Simulation summary

Crystal  System  Theory  Remark  C-13 isotropic hyperfine constant (A_iso) on the maximum-spin atom, charge state -1 [MHz]
interstitial C near the interface of SiO2 on the polar faces of 4H-SiC  0.5 Å into 4H-SiC from interface 1 (Si-face (0001), SiO2/4H-SiC), 2 C + 1 Si bonds at q = +2, 1 C + 3 Si bonds at q = -2  HSE06  one site in one model; this method missed its lab check  105.8